Simulation summary

Task: estimate the DFT-r2SCAN result for Pt<sub>3</sub>Sb<sub>2</sub> (Ibam) (r²SCAN meta-GGA geometry, axes labelled b, a, c from longest to shortest).
Answer: ballistic conductance per unit area across the (001) plane 0.336 ×10¹⁵ S/m², ballistic conductance per unit area across the (100) plane 0.276 ×10¹⁵ S/m², ballistic conductance per unit area across the (010) plane 0.310 ×10¹⁵ S/m², ballistic conductance per unit area across the (110) plane 0.308 ×10¹⁵ S/m², ballistic conductance per unit area across the (101) plane 0.316 ×10¹⁵ S/m² and ballistic conductance per unit area across the (011) plane 0.339 ×10¹⁵ S/m²

Q: What does TASK give for LuPd<sub>2</sub>Si<sub>2</sub> (I4/mmm) (remark: not checked against measurements)?
A: The ballistic conductance per unit area across the (001) plane is 0.832 ×10¹⁵ S/m², the ballistic conductance per unit area across the (100) plane is 0.581 ×10¹⁵ S/m², the ballistic conductance per unit area across the (110) plane is 0.555 ×10¹⁵ S/m², the ballistic conductance per unit area across the (101) plane is 0.632 ×10¹⁵ S/m², the ballistic conductance per unit area across the (111) plane is 0.576 ×10¹⁵ S/m² and the mean ballistic G/A, averaged over all planes is 0.676 ×10¹⁵ S/m².